DFT results

At the AMSET without the carriers' screening of phonons (r2SCAN's bands fitted to HSE06's, with spin-orbit coupling) level, MgZn3Te4 in I-42m (temperature: 300, bands: hse06, carriers: electrons, doping: 18) shows a thermoelectric power at 300 K for an n-type carrier density of 10¹⁸/cm³ (AMSET) of -237 uV/K, a maximum n-type power factor at 300 K (AMSET) of 3.3 μW/(cm K²), a (S²σ)_max along the best-performing axis (n-type, T = 300 K, AMSET) of 3.4 μW/(cm K²), a ratio of the maximum n-type power factor along the best axis to the worst-axis power factor at the same carrier concentration (AMSET, 300 K) of 1.1 and a maximum figure of merit zT under electron doping at 300 K using an assumed lattice thermal conductivity of 0.09.